According to r2SCAN+rVV10, a wurtzite-type GaN(0001) capacitor with Si-terminated CoSi2(111) electrodes at zero bias (8 cation planes thick, fluorite-type CoSi2 strained to fit the film, abrupt single-domain model, planes counted from the interface that the polarization points away from) (remark: not checked against measurements; an electrode reconstructed) has a mean cation Bader charge in cation plane 7 of 1.62 e and a mean cation Bader charge in cation plane 8 of 1.30 e.

At the r2SCAN+rVV10 level, a (001)-oriented SrRuO3/P4mm-PbTiO3/SrRuO3 heterostructure with SrO-terminated electrodes under short-circuit boundary conditions (21 cation planes thick, ending in TiO2, cubic perovskite SrRuO3 strained to fit the film, abrupt single-domain model, planes counted from the interface that the polarization points away from) (remark: not checked against measurements) shows a mean cation Bader charge in cation plane 7 of 2.32 e, a mean cation Bader charge in cation plane 8 of 1.44 e, a mean cation Bader charge in cation plane 9 of 2.32 e, a mean cation Bader charge in cation plane 10 of 1.44 e, a mean cation Bader charge in cation plane 11 of 2.32 e and a mean cation Bader charge in cation plane 12 of 1.44 e.

At the r2SCAN+rVV10 level, a shorted capacitor of polar (Pca21) ZrO2 (001) between Ti(0001) electrodes (8 cation planes thick, hcp Ti strained to fit the film, abrupt single-domain model, polarization counted from cubic fluorite, planes counted from the interface that the polarization points away from) (remark: not checked against measurements; the film became distorted at an interface) shows a mean cation Bader charge in cation plane 7 of 2.54 e and a mean cation Bader charge in cation plane 8 of 1.98 e.

At the r2SCAN+rVV10 level, a shorted capacitor of polar (Pca21) Hf0.5Zr0.5O2 (001) between W(110) electrodes (8 cation planes thick, ordered alloy, bcc W strained to fit the film, abrupt single-domain model, polarization counted from cubic fluorite, with Ta in place of all the outermost cations and 1/2 O added for each outermost cation at its top interface, polarized away from the top interface, planes counted from the interface that the polarization points away from) (remark: not checked against measurements) shows a mean cation Bader charge in cation plane 7 of 2.66 e and a mean cation Bader charge in cation plane 8 of 2.30 e.

At the r2SCAN+rVV10 level, a polar tetragonal (P4mm) PbTiO3(001) slab between the (001) faces of two short-circuited platinum electrodes (17 cation planes thick, ending in TiO2, at -3% biaxial strain, fcc Pt strained to fit the film, abrupt single-domain model, planes counted from the interface that the polarization points away from) (remark: not checked against measurements) shows a mean cation Bader charge in cation plane 7 of 2.26 e, a mean cation Bader charge in cation plane 8 of 1.42 e, a mean cation Bader charge in cation plane 9 of 2.26 e, a mean cation Bader charge in cation plane 10 of 1.42 e, a mean cation Bader charge in cation plane 11 of 2.26 e and a mean cation Bader charge in cation plane 12 of 1.42 e.

According to r2SCAN+rVV10, a shorted capacitor of wurtzite Al0.67Sc0.33N (0001) between Ru-ended RuAl(001) electrodes (8 cation planes thick, ordered alloy with zigzag chains of the rarer cation, CsCl-type RuAl strained to fit the film, abrupt single-domain model, planes counted from the interface that the polarization points away from) (remark: not checked against measurements; the electrode is strained by up to 5.5%) has a mean cation Bader charge in cation plane 7 of 2.22 e and a mean cation Bader charge in cation plane 8 of 2.12 e.

According to r2SCAN+rVV10, a zero-bias junction of FE HfO2(001) (Pca2_1) with N-terminated TaN(111) on both sides (t = 8 cation layers, B1 TaN strain-matched to the film, abrupt monodomain model, P = 0 for cubic fluorite, P pointing from the first layer to the last) (remark: not checked against measurements; an electrode reconstructed) has a mean cation Bader charge in cation plane 7 of 2.65 e and a mean cation Bader charge in cation plane 8 of 2.55 e.

According to r2SCAN+rVV10, a zero-bias junction of FE Hf0.5Zr0.5O2(001) (Pca2_1) with Ti-terminated TiN(111) on both sides (8 cation planes thick, ordered alloy, rock-salt TiN strained to fit the film, abrupt single-domain model, polarization counted from cubic fluorite, polarized from bottom to top, with one O vacancy between cation planes 4 and 5 from the bottom, on a site that is threefold in the bulk, one per 79 Å², neutral cell, planes counted from the interface that the polarization points away from) (remark: not checked against measurements; the film became distorted at an interface) has a mean cation Bader charge in cation plane 7 of 2.54 e and a mean cation Bader charge in cation plane 8 of 1.96 e.